Computed values

Q: What does r²SCAN give for MgPd4PtSb (space group P4/mmm)?
A: The η of the EFG at Pd is 0.35.

Q: What does r²SCAN give for Zr2Ir3Ga9 (space group Cmcm)?
A: The η of the EFG at Zr is 0.08.